{"compound": "H3LiO5S", "space_group": "#146", "method": "HSE06 hybrid DFT", "calculated band gap [eV]": 7.38}
{"compound": "AgP2RhSe6", "space_group": "#13", "method": "r²SCAN+rVV10", "calculated band gap [eV]": 1.23}
{"compound": "AlCl4FK2", "space_group": "#123", "method": "HSE06 hybrid DFT", "calculated band gap [eV]": 6.28}
{"compound": "Ca2IrAu", "space_group": "Fm-3m", "method": "r2SCAN meta-GGA", "calculated band gap [eV]": 0.00}
{"compound": "Cl3H4N", "space_group": "#160", "method": "r²SCAN+D4", "calculated band gap [eV]": 2.81}
{"compound": "Br2MgO6", "space_group": "#14", "method": "HSE06 hybrid DFT", "calculated band gap [eV]": 6.04}
{"compound": "Bi2CaS4", "space_group": "#166", "method": "r2SCAN meta-GGA", "calculated band gap [eV]": 1.73}
{"compound": "Co4NbSn2Y", "space_group": "#141", "method": "r2SCAN meta-GGA", "calculated band gap [eV]": 0.00}
{"compound": "AlAsO3", "space_group": "R-3", "method": "HSE06 hybrid DFT", "calculated band gap [eV]": 5.13}
{"compound": "BaH3NbO5", "space_group": "#1", "method": "r²SCAN+rVV10", "calculated band gap [eV]": 3.71}
{"compound": "CaMo3N6", "space_group": "#193", "method": "HSE06 hybrid DFT", "calculated band gap [eV]": 0.00}
{"compound": "Ge3S5Se", "space_group": "#9", "method": "DD-r²SCANH with spin-orbit coupling", "calculated band gap [eV]": 3.83}
{"compound": "AcPTe", "space_group": "#11", "method": "HSE06 hybrid DFT", "calculated band gap [eV]": 1.09}
{"compound": "SrCaMn2O6", "space_group": "Pmc21", "method": "r²SCAN+U", "calculated band gap [eV]": 1.24}
{"compound": "BaK4O3", "space_group": "#8", "method": "r2SCAN meta-GGA", "calculated band gap [eV]": 1.93}
{"compound": "Cd3O6Te", "space_group": "#14", "method": "HSE06 hybrid DFT", "calculated band gap [eV]": 2.38}